crystal  symmetry  case  method  mean atomic volume [Å^3/atom]
cubic Sr₂AlAsO₆  Fm-3m, #225  -  DFT (r2SCAN)  10.7
Li3TaSe3S  Cm  -  DFT (PBEsol)  23.7
trigonal GaAlNP  P3m1, #156  +4.5% axial strain in the [0001] direction  MACE-MPA-0+D3(BJ) (machine-learned potential)  15.6
monoclinic Hf₂SnSSe₅  Cm, #8  +2% axial strain in the [010] direction  rVV10  26.1